Calculated properties

trigonal Ag<sub>3</sub>BiI<sub>6</sub> in P312 was studied in HSE06, where its computed min. direct gap equals 2.82 eV, its calculated density equals 5.28 g cm⁻³ and its energy relative to the most stable decomposition products equals 39 meV atom⁻¹.

orthorhombic In<sub>2</sub>AsSeI in Pmn2<sub>1</sub> was studied in r2SCAN+rVV10, where its computed min. direct gap equals 0.85 eV.

monoclinic La<sub>2</sub>MgPtO<sub>6</sub> in P2<sub>1</sub>/c was studied in HSE06, where its computed min. direct gap equals 3.90 eV.

triclinic CuHg<sub>3</sub>Te<sub>2</sub>I<sub>3</sub> in P1 was studied in HSE06, where its computed min. direct gap equals 1.59 eV.

trigonal Ca<sub>3</sub>Ga<sub>4</sub>Se<sub>4</sub>S<sub>5</sub> in P-3m1 was studied in r2SCAN+rVV10, where its computed min. direct gap equals 1.22 eV.

In3AsSe3 in Amm2 was studied in HSE06, where its computed min. direct gap equals 0.93 eV.

Within HSE06, tetragonal Ca<sub>3</sub>SnSe<sub>4</sub> in P4/mmm is found to have a computed min. direct gap of 0.65 eV.

Within HSE06, Tl2Sn2Te3 in R-3m is found to have a computed min. direct gap of 0.43 eV.